Compound & Space group & Functional & Remark & Formation energy [eV per atom] \\
\hline
ordered WS$_{1.25}$Se$_{0.75}$ & Pm & vdW-DF-cx & doubtful: it includes the strain energy of another functional's geometry & -0.83 \\
Li$_2$RhIn & F$\bar{4}$3m & rev-vdW-DF2 & - & -0.29 \\